Simulation summary

monoclinic hafnium oxide, pair made of Ta replacing Hf and Y replacing Hf (Ta_Hf–Y_Hf), charge-state-specific ground-state geometry / HSEsol (remark: the supercell may bias an open shell's anisotropy; not checked against measurements) / lowest diagonal component of the elastic dipole tensor in its principal axes, for charge state -1 and a Fermi level at the valence band edge (positive if it swells the crystal) 4.9 eV / P2 (principal elastic dipole components ordered P1 ≤ P2 ≤ P3, positive = expansive), q = -1, EF = E_VBM 5.8 eV / maximum principal elastic dipole, charge -1, EF − E_VBM = 0 (positive for expansion) 10.6 eV
sapphire (alumina), pair made of N replacing O and Zn replacing Al (N_O–Zn_Al), charge-state-specific ground-state geometry / DFT (r2SCAN) (remark: the supercell may bias an open shell's anisotropy; not checked against measurements) / minimum principal component of the elastic dipole tensor for q = 0 (positive = expansive) 8.0 eV / second-largest principal component of the elastic dipole tensor for charge state 0 (positive if the defect expands the lattice) 8.7 eV / largest principal value of the elastic dipole tensor in charge state 0 (positive for lattice expansion) 16.8 eV
4H-silicon carbide, pair made of F replacing C and vanadium replacing Si, charge-state-specific ground-state geometry / DFT (r2SCAN) (remark: not checked against measurements) / lowest diagonal component of the elastic dipole tensor in its principal axes, for charge state +2 and a Fermi level at the valence band edge (positive if it swells the crystal) 4.5 eV / P2 (principal elastic dipole components ordered P1 ≤ P2 ≤ P3, positive = expansive), q = +2, EF = E_VBM 15.1 eV / maximum principal elastic dipole, charge +2, EF − E_VBM = 0 (positive for expansion) 15.4 eV
wurtzite gallium nitride, pair made of Ge replacing Ga and a native N interstitial (Ge_Ga–Nᵢ), charge-state-specific ground-state geometry / DFT (r2SCAN) (remark: not checked against measurements) / minimum principal component of the elastic dipole tensor for q = 0 (positive = expansive) 9.0 eV / second-largest principal component of the elastic dipole tensor for charge state 0 (positive if the defect expands the lattice) 10.8 eV / largest principal value of the elastic dipole tensor in charge state 0 (positive for lattice expansion) 21.5 eV